First-principles data

DFT-HSE06 gives Ta3TeBr4Cl3 (#156) a calculated bandgap of 1.55 eV.

DFT-r2SCAN predicts that Mg5In2Al (I4/mmm) has a calculated bandgap of 0.00 eV.